Formula	Case	Theory	Remark	Highest harmonic vibrational frequency of H [1/cm]	Q_B(H) [e]
O-site H (H_O) in an amorphous InGaZnO₄ model cooled at 270 K/ps	defect charge +1, H bridging Ga and In at 1.79 and 1.94 Å respectively, H to nearest O 2.53 Å	DFT (r2SCAN)	a learned potential made the glass; this method's wavenumbers just missed their lab check	1319	-0.46
H interstitial in amorphous In-Zn-O (In:Zn = 1:1)	total charge -1, r(H–In)₁ = 1.88 Å, r(H–In)₂ = 1.98 Å, r(H···O) = 2.46 Å to the nearest O	DFT (r2SCAN)	a learned potential made the glass; this method's wavenumbers just missed their lab check	1332	-0.44
H_i in a-In-Ga-Zn-O (In:Ga:Zn = 2:1:2)	defect charge -1, H bridging Ga and In at 1.75 and 1.77 Å respectively, H to nearest O 2.40 Å	DFT (r2SCAN)	a learned potential made the glass; this method's wavenumbers just missed their lab check	1813	-0.42
H_i in a-In-Ga-Zn-O (In:Ga:Zn = 10:1:1)	total charge -1, r(H–In)₁ = 1.92 Å, r(H–In)₂ = 1.98 Å, r(H···O) = 2.46 Å to the nearest O	DFT (r2SCAN)	a learned potential made the glass; this method's wavenumbers just missed their lab check	1228	-0.42
an O vacancy holding one H in amorphous Ga-Zn oxide (Ga:Zn = 2:1)	charge +1, with H bonded to Ga at 1.58 Å, and 2.62 Å from the nearest O	DFT (r2SCAN)	a learned potential made the glass; this method's wavenumbers just missed their lab check	1784	-0.42
interstitial H in amorphous In-Ga oxide (In:Ga = 1:5)	charge -1, with H bonded to Ga at 1.53 Å, and 2.16 Å from the nearest O	DFT (r2SCAN)	a learned potential made the glass; this method's wavenumbers just missed their lab check	2091	-0.41
interstitial H in amorphous In-Ga-Zn oxide (In:Ga:Zn = 2:3:1)	charge -1, with H bonded to In at 1.79 Å, In at 2.06 Å, and 2.47 Å from the nearest O	DFT (r2SCAN)	a learned potential made the glass; this method's wavenumbers just missed their lab check	1684	-0.46
O vacancy with one H inside, in amorphous InGaO (cation ratio In:Ga = 3:1)	q = -1, d(H–In) = 1.72 Å, d_min(H···O) = 2.52 Å	DFT (r2SCAN)	a learned potential made the glass; this method's wavenumbers just missed their lab check	1760	-0.39
one H substituting for O in amorphous In-Ga-Zn oxide (In:Ga:Zn = 3:1:1)	defect charge +1, H bridging Zn and In at 1.78 and 1.91 Å respectively, H to nearest O 2.67 Å	DFT (r2SCAN)	a learned potential made the glass; this method's wavenumbers just missed their lab check	1341	-0.42
H interstitial defect in amorphous In₂O₃	total charge -1, r(H–In)₁ = 1.82 Å, r(H–In)₂ = 1.86 Å, r(H···O) = 2.43 Å to the nearest O	DFT (r2SCAN)	a learned potential made the glass; this method's wavenumbers just missed their lab check	1826	-0.43
an O vacancy holding one H in amorphous Ga-Zn oxide (Ga:Zn = 1:1)	charge +1, with H bonded to Zn at 1.72 Å, Zn at 1.83 Å, Ga at 2.08 Å, and 2.46 Å from the nearest O	DFT (r2SCAN)	a learned potential made the glass; this method's wavenumbers just missed their lab check	1382	-0.47
one H substituting for O in amorphous In-Ga-Zn oxide (In:Ga:Zn = 2:1:3)	total charge -1, r(H–In)₁ = 1.88 Å, r(H–In)₂ = 2.20 Å, r(H···O) = 2.76 Å to the nearest O	DFT (r2SCAN)	a learned potential made the glass; this method's wavenumbers just missed their lab check	1252	-0.47
H_i in a-In-Ga-Zn-O (In:Ga:Zn = 4:1:1)	defect charge -1, H bridging Zn and In at 1.75 and 1.84 Å respectively, H to nearest O 2.51 Å	DFT (r2SCAN)	a learned potential made the glass; this method's wavenumbers just missed their lab check	1588	-0.43
one H substituting for O in amorphous In-Ga-Zn oxide (In:Ga:Zn = 1:3:6)	total charge +1, r(H–Zn)₁ = 1.64 Å, r(H–Zn)₂ = 1.69 Å, r(H···O) = 2.87 Å to the nearest O	DFT (r2SCAN)	a learned potential made the glass; this method's wavenumbers just missed their lab check	1600	-0.42
O vacancy with one H inside, in amorphous GaZnO (cation ratio Ga:Zn = 1:2)	total charge +1, r(H–Zn)₁ = 1.68 Å, r(H–Zn)₂ = 1.72 Å, r(H···O) = 2.94 Å to the nearest O	DFT (r2SCAN)	a learned potential made the glass; this method's wavenumbers just missed their lab check	1522	-0.44
interstitial H in amorphous In-Zn oxide (In:Zn = 1:3)	charge -1, with H bonded to Zn at 1.71 Å, Zn at 1.72 Å, and 2.33 Å from the nearest O	DFT (r2SCAN)	a learned potential made the glass; this method's wavenumbers just missed their lab check	1550	-0.45
H_i in a-In-Ga-Zn-O (In:Ga:Zn = 2:1:1)	q = -1, H bound to In (1.84 Å), Zn (1.86 Å) and Zn (1.87 Å), with its nearest O at 2.33 Å	DFT (r2SCAN)	a learned potential made the glass; this method's wavenumbers just missed their lab check	1557	-0.46
H interstitial in amorphous Ga-Zn-O (Ga:Zn = 1:5)	total charge -1, r(H–Zn)₁ = 1.61 Å, r(H–Zn)₂ = 1.62 Å, r(H···O) = 2.58 Å to the nearest O	DFT (r2SCAN)	a learned potential made the glass; this method's wavenumbers just missed their lab check	1968	-0.44
an O vacancy holding one H in amorphous Ga2O3	charge -1, with H bonded to Ga at 1.54 Å, and 2.34 Å from the nearest O	DFT (r2SCAN)	a learned potential made the glass; this method's wavenumbers just missed their lab check	2031	-0.38
O vacancy with one H inside, in amorphous InGaO (cation ratio In:Ga = 1:1)	total charge -1, r(H–In)₁ = 1.84 Å, r(H–In)₂ = 1.99 Å, r(H···O) = 2.46 Å to the nearest O	DFT (r2SCAN)	a learned potential made the glass; this method's wavenumbers just missed their lab check	1492	-0.47
H_i in a-In-Ga-Zn-O (In:Ga:Zn = 1:4:1)	q = -1, d(H–In) = 1.80 Å, d_min(H···O) = 2.35 Å	DFT (r2SCAN)	a learned potential made the glass; this method's wavenumbers just missed their lab check	1597	-0.48
H interstitial in amorphous In-Zn-O (In:Zn = 5:1)	net charge -1, H bridging three In atoms at 1.76, 1.94 and 2.14 Å, minimum H–O separation 2.22 Å	DFT (r2SCAN)	a learned potential made the glass; this method's wavenumbers just missed their lab check	1841	-0.44
one H substituting for O in amorphous In-Ga-Zn oxide (In:Ga:Zn = 3:1:2)	defect charge +1, H bridging Ga and In at 1.60 and 2.18 Å respectively, H to nearest O 2.56 Å	DFT (r2SCAN)	a learned potential made the glass; this method's wavenumbers just missed their lab check	1770	-0.44
O vacancy with one H inside, in amorphous GaZnO (cation ratio Ga:Zn = 5:1)	defect charge -1, H bridging Zn and Ga at 1.72 and 1.79 Å respectively, H to nearest O 2.42 Å	DFT (r2SCAN)	a learned potential made the glass; this method's wavenumbers just missed their lab check	1303	-0.48